Crystal	Symmetry	Theory	Mean electron effective mass [electron masses]
Li2Fe3SnO8	Cc	r2SCAN+U	3.60
KTl3Br4	Cmmm	r2SCAN+rVV10	0.37
Mg2GeTe4	Pnma	r2SCAN+rVV10	0.37
MgTe6O13	R-3	r²SCAN	4.50
K2AgPu3O12	C2/m	r²SCAN	2.20
gillespite II (BaFeSi4O10)	-	r2SCAN+U	0.53
C18H9BO3	C2/c	r2SCAN+rVV10	2.70
C19H12N2O2S	P-1	r2SCAN+rVV10	6.20